DFT results

According to r2SCAN+rVV10, K2TiI2Cl4 (I4/mmm) has a hole mass (in the ab plane) of 2.3 m_e and a hole mass (along c) of 0.76 m_e.